Computed values

Within DFT-PBEsol, the band of the O-H stretch of OH bonded to Ta (one mode per cell) at the reacting site after the step Ta-O-H* + HfCl4 → Ta-O-HfCl3* + HCl (earlier: TaCl5 binds at O-H and loses Cl as HCl, then H2O replaces the grafted group's Cl with OH, releasing HCl (four times)) on α-cristobalite SiO<sub>2</sub>(101) with a single-silanol density of 4.9 nm⁻² (1.6 nm² supercell) (remark: the product may have lower forms) is found to have a mean length of the stretching bonds of 0.971 Å.